Calculated properties

At the HSE level, Ge on Al's site next to Mg on Al's site in α-Al2O3 (R-3c) (in its lowest form at each charge) (remark: the pair may not be bound; its two charges lie on unlike sites or axes; not checked against measurements) shows a (0/-2) charge transition level above the VBM at -1.5% hydrostatic volume change of 6.273 eV, a (0/-2) charge transition level above the VBM at +1.5% hydrostatic volume change of 5.981 eV, a Fermi level above EV at which the stable charge state changes between 0 and -2, with -2% biaxial strain in the (001) plane of 6.457 eV, a Fermi level above EV at which the stable charge state changes between 0 and -2, with +2% biaxial strain in the (001) plane of 5.578 eV, a thermodynamic transition level (0/-2) relative to the valence band maximum, uniaxial stress along [100] giving -1% strain, energetically preferred orientation of 6.173 eV and a thermodynamic transition level (0/-2) relative to the valence band maximum, uniaxial stress along [100] giving +1% strain, energetically preferred orientation of 6.015 eV. At the HSE level, the Mn-Cd pair (MnGa–CdGa) in GaN (minimum-energy configuration at every charge state) (remark: not checked against measurements) shows a (0/-1) charge transition level above the VBM at -1.5% hydrostatic volume change of 1.372 eV, a (0/-1) charge transition level above the VBM at +1.5% hydrostatic volume change of 1.287 eV, a Fermi level above EV at which the stable charge state changes between 0 and -1, with -2% biaxial strain in the (001) plane of 1.319 eV, a Fermi level above EV at which the stable charge state changes between 0 and -1, with +2% biaxial strain in the (001) plane of 1.155 eV, a thermodynamic transition level (0/-1) relative to the valence band maximum, uniaxial stress along [100] giving -1% strain, energetically preferred orientation of 1.314 eV and a thermodynamic transition level (0/-1) relative to the valence band maximum, uniaxial stress along [100] giving +1% strain, energetically preferred orientation of 1.310 eV. According to HSE, the N-Cu pair (NO–CuZn) in ZnO (minimum-energy configuration at every charge state) (remark: not checked against measurements) has a (0/-1) charge transition level above the VBM at -1.5% hydrostatic volume change of 1.529 eV, a (0/-1) charge transition level above the VBM at +1.5% hydrostatic volume change of 1.523 eV, a Fermi level above EV at which the stable charge state changes between 0 and -1, with -2% biaxial strain in the (001) plane of 1.551 eV, a Fermi level above EV at which the stable charge state changes between 0 and -1, with +2% biaxial strain in the (001) plane of 1.512 eV, a thermodynamic transition level (0/-1) relative to the valence band maximum, uniaxial stress along [100] giving -1% strain, energetically preferred orientation of 1.536 eV and a thermodynamic transition level (0/-1) relative to the valence band maximum, uniaxial stress along [100] giving +1% strain, energetically preferred orientation of 1.530 eV. According to HSE, Sn on Hf's site next to Sn on Hf's site in monoclinic HfO2 (P21/c) (in its lowest form at each charge) (remark: its two charges lie on unlike sites or axes; not checked against measurements) has a (0/-2) charge transition level above the VBM at -1.5% hydrostatic volume change of 4.617 eV, a (0/-2) charge transition level above the VBM at +1.5% hydrostatic volume change of 4.304 eV, a Fermi level above EV at which the stable charge state changes between 0 and -2, with -2% biaxial strain in the (001) plane of 4.787 eV, a Fermi level above EV at which the stable charge state changes between 0 and -2, with +2% biaxial strain in the (001) plane of 4.146 eV, a CTL (0/-2) referenced to the valence band edge at -1% strain, uniaxial loading along [100] of 4.542 eV and a CTL (0/-2) referenced to the valence band edge at +1% strain, uniaxial loading along [100] of 4.361 eV.